Simulation summary

- ZrO2 (100) surface (P42/nmc), 9.0 Å film: DFT (PBE) electron affinity 2.06 eV; vs experiment: ZrO2 (phase not stated): electron affinity 2.4 eV
- ordered Ge0.25Si0.75 (Fmm2): DFT (PBEsol) (remark: doubtful: the gap is so narrow that the bands may be crossed or inverted) theoretical smallest direct gap 0.271 eV
- HfSiO4 (I41/amd), antimony incorporated on the silicon sublattice (Sb(Si)), 1 in 8: HSE06@PBE theoretical widest gap near the Fermi level 3.206 eV, theoretical gap between filled and empty levels 1.501 eV, net spin moment of the cell 1 μB, largest spin moment on one atom 0.182 μB; vs experiment: undoped HfSiO4 (amorphous): band gap 6.0 eV
- TiSi2 (010) surface (Immm), 5.1 Å film: DFT (PBE) surface energy 1.83 J/m2
- TiRuO4, (010) film, about 13 Å thick ({110} on the underlying tetragonal axes), with S for the outermost O: DFT (PBEsol) net magnetic moment 0.09 μB/atom
- TiTa2Nb2N5 (I4/mmm), neutral nitrogen monovacancy (V(N)) (next to 2 Ta and 4 Ti), 50-atom cell: DFT (r2SCAN) density of states within about 0.4 eV of the Fermi level 0.407 states/eV per atom
- hcp Zn (10-10) surface, 11.5 Å film: DFT (PBE) work function 4.23 eV; vs experiment: Zn (P63/mmc): work function 4.33 eV (polycrystal or average over low-index faces)
- ordered ZrBr1.5Cl2.5 (P1): PBE+D3(BJ) volume 29.6 Å³/atom
- In2GaAlN4 (Pm): revPBE (remark: doubtful: it includes the strain energy of another functional's geometry) energy of mixing from Ga3AlN4 and In3AlN4 in the Pm structure -1.653 meV/atom
- Si2GeO6 (C2), neutral silicon monovacancy (V(Si)), 36-atom cell: hybrid DFT (HSE06) theoretical gap between filled and empty levels 2.753 eV, net spin moment of the cell 4 μB, largest spin moment on one atom 0.842 μB
- Hf2ZrSe6 (P-3m1), P substituting for Se (site 1 of 3), 1 in 24: DFT (PBEsol) (remark: doubtful: it includes the strain energy of another functional's geometry) substitution energy 1.73 eV
- LiC (010) surface (Immm), 21.7 Å film: DFT (r2SCAN) (remark: doubtful: it includes the strain energy of another functional's geometry) surface energy 0.93 J/m2
- Cu2Sb (P4/nmm): DFT (PBE) formation energy 0.03 eV/atom; vs experiment: formation enthalpy -11.7 kJ/mol (298 K)
- ordered Sn2.5Ge0.5N4 (Pm): PET-OMAD-S (machine-learned potential) highest zone-centre vibration of the computed cell 802.5 cm⁻¹
- YScN2 (110) surface (P4/mmm), 14.2 Å film: hybrid DFT (HSE06) electron affinity 2.71 eV
- LiAuAsCl (010) surface (Pmmn), 7.1 Å film: DFT (PBEsol) work function 4.81 eV
- BaAl4 (I4/mmm), (100) surface, 9.2 Å film: DFT (PBE) (remark: doubtful) density of states within about 0.2 eV of the Fermi level 0.489 states/eV per atom
- ordered Hf0.5Zr0.5Fe2 (P-6m2): DFT (r2SCAN) (remark: doubtful: it includes the strain energy of another functional's geometry) formation energy -0.18 eV/atom
- Sc3InN4 (I4/mmm): DFT (PBE) lattice constant a 4.564 Å, lattice constant c 9.164 Å
- Nb3Mo3Al2C4 (P-3m1), titanium incorporated on the molybdenum sublattice (Ti(Mo)) (6-fold site), 16.7% Ti: DFT (PBE) density of states within about 0.4 eV of the Fermi level 0.438 states/eV per atom
- Fe (I4/mmm), neutral iron vacancy (V(Fe)), 32-atom cell, from the pure elements: MEAM (force field) formation energy 1.92 eV; vs experiment: Fe (α, Im-3m): vacancy formation energy 1.6 eV (ferromagnetic)
- HfTiV2O8 (P1): DFT (r2SCAN) theoretical band gap 0.00 eV
- LaNi2SnSi (I4mm), arsenic incorporated on the silicon sublattice (As(Si)), 1 in 5: DFT (PBE) lattice constant a 4.288 Å, lattice constant c 10.25 Å, mean distance from the doped site to its 4 nearest neighbours 2.445 Å, change in volume per atom 0.495 %
- ordered SnS1.5Se0.5 (P3m1), arsenic incorporated on the sulfur sublattice (As(S)) (site 3 of 3), 1 in 12: r2SCAN+D3(BJ) (remark: doubtful: it includes the strain energy of another functional's geometry) substitution energy 2.04 eV
- TiSiO4 (Pmn21): SevenNet-l3i5 (machine-learned potential) (remark: without LO-TO splitting) highest zone-center phonon frequency 857 cm-1
- Sc2InN3 (C2/m), (100) surface, 13.6 Å film: DFT (PBE) theoretical band gap 0.80 eV
- Na2TaNbO6 (R3m): MACE-MPA-0+D3(BJ) (machine-learned potential) highest zone-centre vibration of the computed cell 952.3 cm⁻¹
- GaAlO3 (R-3), silicon incorporated on the gallium sublattice (Si(Ga)), 1 in 8: MACE-MPA-0 (machine-learned potential) substitution energy -1.13 eV
- ordered Sc0.8Al0.2N (C2/m), neutral nitrogen monovacancy (V(N)) (next to 2 Al and 4 Sc), 30-atom cell, from the pure elements: DFT (r2SCAN) formation energy 3.79 eV
- Fe2CoNiB2 (Fmm2): DFT (PBEsol) density of states within about 0.4 eV of the Fermi level 0.949 states/eV per atom, spin polarisation near the Fermi level -29.41 %, largest spin moment on one atom 1.669 μB
- InAl2As3 (P3m1), (11-20) surface, 6.2 Å film: DFT (PBE) surface energy 0.62 J/m2
- TiSnSe4 (P2/m), 2D sheet, 1 layer: DFT-LDA formation energy -0.66 eV/atom